Q: What does rev-vdW-DF2 give for N(CH3)2 adsorbed on N-terminated ε-TaN(10-11)?
A: The nearest-neighbour N_ads–Ta_surf distance is 2.02 angstrom, the largest C-H bond length inside the adsorbate is 1.11 angstrom and the largest C-N bond length inside the adsorbate is 1.47 angstrom.